Compound  Space group  Functional  Result
Bi4P6Se18  P-1  r2SCAN+rVV10  m*_DOS (electrons) 1.5 m_e; NC (300 K) 4.8e+19 cm⁻³; energy separation to the next conduction band 0.02 eV; hole effective mass mp* 5.0 m_e; DOS effective mass m*_DOS (holes) 4.8 m_e; effective density of states in the valence band at 300 K 2.7e+20 cm⁻³
Cs2RbAl3F12  R-3m  r²SCAN  m*_DOS (electrons) 0.49 m_e; NC (300 K) 8.6e+18 cm⁻³; energy separation to the next conduction band 1.71 eV; hole effective mass mp* 15 m_e; DOS effective mass m*_DOS (holes) 31 m_e; effective density of states in the valence band at 300 K 4.3e+21 cm⁻³
C10H13ClN2O4S  C2/m  r2SCAN+rVV10  m*_DOS (electrons) 7.7 m_e; NC (300 K) 5.4e+20 cm⁻³; energy separation to the next conduction band 0.26 eV; hole effective mass mp* 6.0 m_e; DOS effective mass m*_DOS (holes) 5.0 m_e; effective density of states in the valence band at 300 K 2.8e+20 cm⁻³
K3Np2PuSe6  C2/m  r2SCAN+rVV10  m*_DOS (electrons) 8.0 m_e; NC (300 K) 5.7e+20 cm⁻³; gap to the next-higher conduction band in the same spin channel 0.05 eV; energy separation to the opposite-spin conduction band minimum 0.85 eV; hole effective mass mp* 1.8 m_e; DOS effective mass m*_DOS (holes) 5.1 m_e